- H2 adsorbed on the hydroxylated monoclinic HfO2 (-111) surface (2.3 terminal OH/nm² and 2.3 bridging OH/nm²), coverage 0.76 per nm², intact: rev-vdW-DF2//r²SCAN+rVV10 (remark: not checked against measurements) adsorption energy (negative if bound) -0.14 eV
- F⁻-assisted hydrolysis of the Si–N bond in the silicon nitride cluster model Si(NH2)3-NH2 in aqueous solution, 3 further explicit waters, etchant at 1 mol/L, an alternative to the lowest path found, associative path: LC-ωPBE-D3(BJ)/SMD//B3LYP-D4 (remark: this method missed its lab check; ωB97M-V's Si-N barriers are far below those from measured etch rates) Gibbs energy barrier at 25 °C (largest rise from the reactants or any minimum reached first) 98.4 kJ/mol
- Al,Ta co-doped antipolar orthorhombic Pbca Hf0.5Zr0.5O2 with 6.25% Al and 6.25% Ta on the cation sites, stress-free, one quasi-random Hf14Zr14Al2Ta2O64 cell: r²SCAN+rVV10 mean Bader charge of Al 2.60 e, mean Bader charge of Hf 2.73 e, mean Bader charge of Zr 2.69 e, mean Bader charge of Ta 3.04 e, mean Bader charge of O -1.36 e
- Cu(111) with adsorbed CHOH: rev-vdW-DF2 net Bader charge on the adsorbate -0.17 e, work function change on adsorption (one adsorbate per 0.9 nm²) -0.11 eV, highest harmonic wavenumber of the adsorbate 3393 cm-1
- Si-doped polar orthorhombic Hf0.5Zr0.5O2 (Pca2₁) with Si on 9.38% of cation sites, stress-free, one quasi-random Zr15Hf14Si3O64 cell, single domain, axis 1 the long one and 3 along the polarization as counted from fluorite: r²SCAN+rVV10 (remark: not checked against measurements; functionals disagree widely) piezoelectric constant d33,f of a clamped film (along c) -11.51 pm/V
- dimerized Si(100)-(2×1) surface saturated with one H atom per dimer atom, reaction Si-H* + HfCp2Cl2 → Si-Hf(C5H5)Cl2* + CpH (HfCp2Cl2 = dichlorobis(cyclopentadienyl)hafnium), 1.18 nm² cell: rev-vdW-DF2//r²SCAN+rVV10 (remark: not checked against measurements) reaction energy (from the separated reactants to the adsorbed products) 0.79 eV, reaction energy (from the separated reactants to the separated products) 0.82 eV, desorption energy of the gaseous product 0.03 eV
- reaction of [Sb(OH)3] with C2H8O7P2 in water to give [Sb(C2H6O7P2)(OH)(H2O)] and H2O, ligand, in any protonation state: 1-hydroxyethane-1,1-diphosphonate: ωB97M-V/C-PCM//B3LYP-D4 with no outer waters (remark: not checked against measurements, and ωB97M-V/SMD's mean absolute error on binding constants is 8.1 log units) log10 of the equilibrium constant at 25 °C 5.9
- Mo + I system (two neutral atoms in free space), lowest electronic state found, relative to the separate atoms: scalar-relativistic LDA (remark: not checked against measurements) interaction energy (0.8 Å apart) 628.2 eV, interaction energy (0.9 Å apart) 398.9 eV, interaction energy (1 Å apart) 261.8 eV, interaction energy (1.1 Å apart) 174.2 eV, interaction energy (1.2 Å apart) 116.3 eV, interaction energy (1.3 Å apart) 77.85 eV
- the aqueous cleavage of the Si-O bond of Si(OSiH3)3-OSiH3 (a cluster model of SiO2) by water, 3 further explicit waters, in pure water, associative path: LC-ωPBE-D3(BJ)/SMD//B3LYP-D4 (remark: this method missed its lab check) Gibbs energy barrier at 25 °C (largest rise from the reactants or any minimum reached first) 86.8 kJ/mol, log10 of the Eyring rate per bond in s⁻¹ (25 °C, in pure water) -2.4
- non-crystalline In-Zn oxide of metal composition In:Zn = 1:1, Zn atom (bonded to 3 O; to 4 O without the defect; 2.22 Å from the defect) at an O vacancy (charge 0; the missing O was bonded to 2 In and 3 Zn; nearest metals Zn at 1.7 Å, In at 2.0 Å, Zn at 2.2 Å, Zn at 2.6 Å and In at 2.6 Å): LAK on r²SCAN geometries (remark: such values missed their lab check; a learned potential made the glass; the sign means little, as η is near 1) quadrupole coupling C_Q of ⁶⁷Zn 43.8 MHz
- the aqueous cleavage of the In-O bond of [In(OH)3-OSi(OH)3]⁻ (a cluster model of a silicate of In) by HF2⁻, 3 further explicit waters, etchant at 1 mol/L, a path on which the metal first binds the new group: B3LYP-D4/C-PCM (remark: this method missed its lab check; continuum solvation is poor at so high a charge; the metal has fewer neighbors than in many solids, so may react far more easily than its film; the metal may hold too few waters; ωB97M-V's barriers on metals are below measured ones; forms with a further bridge, which can be much lower, were left out) Gibbs energy rise at 25 °C (between the two points that set ωB97M-V's barrier) 21.7 kJ/mol
- gaseous InC4H12NO in the saturated vapor over solid In2(C2H6NO)2(Me)4 (C2H6NO has SMILES CN(C)[O-]), molecular crystal, space group P21/c, 2 formula units per primitive cell, hypothetical packing copied from the Ga analogue: PBE0-D4//rev-vdW-DF2 (remark: the same calculation in rev-vdW-DF2 missed its lab check on differences between like compounds; melting and decomposition are ignored; this method overstates metal-organics' vapor pressures, on average over tenfold; the real compound may be bridged, and far less volatile) mole fraction (at the temperature where the vapor pressure is 1 Torr) 7.2e-06